Computed values

Calculations on tetragonal BaSnN2 [P4/nmm] with MS-B86bl yield a computed smallest valence-to-conduction band gap at the same k-point of 0.285 eV.